Calculated properties

Task: estimate the r²SCAN+U result for Li2Ni2TeO6 in C2.
Answer: density 5.20 g cm⁻³

Task: estimate the DFT (r2SCAN) result for K₄IrO₅ in I4.
Answer: magnetic moment 0.00 μB/atom

Q: What does r²SCAN+rVV10 give for Ta2CCl2 in P-3m1?
A: The volume per atom is 16.9 Å^3/atom.

Q: What does PBE+U give for trivanadium heptoxide in P6₃/m (remark: the magnetic order is undecided)?
A: The magnetic moment is 0.10 μB/atom.

Task: estimate the DFT (r2SCAN) result for Cs₂TlGaF₆ in R3.
Answer: formation enthalpy -2.80 eV per atom

Task: estimate the RPBE result for TaSCl₃ in P-1 (compare: mixture).
Answer: V_0 (RPBE) 39.23 Å^3/atom and formation energy computed using the RPBE functional -1.231 eV per atom

Q: What does hybrid DFT (HSE06) give for Ba₂CdP₂ in Cmc2₁?
A: The calculated bandgap is 1.40 eV.

Task: estimate the r²SCAN+rVV10 result for KNi₂Te₂ in I4/mmm (remark: the magnetic order is undecided).
Answer: site magnetic moment (max.) 0.65 μB, saturation magnetization 0.00 T, spin polarization ratio at the Fermi energy (absolute value) 0.0 % and lowest energy among non-FM spin configurations, referenced to FM -1 meV per magnetic atom

Task: estimate the DFT (r2SCAN) result for CsYS₂ in P6₃/mmc.
Answer: r2SCAN high-frequency relative permittivity 4.62

Q: What does r²SCAN+rVV10 give for ZrIBr in R-3?
A: The formation enthalpy is -1.21 eV per atom.

Q: What does DFT (r2SCAN) give for TaVN₂ in P-6m2?
A: The calculated bandgap is 0.00 eV.

Task: estimate the hybrid DFT (HSE06) result for Y₂TeSe₂ in Immm.
Answer: calculated lowest direct bandgap 2.61 eV, density 4.78 g cm⁻³ and energy above the lowest-energy combination of other phases 12 meV per atom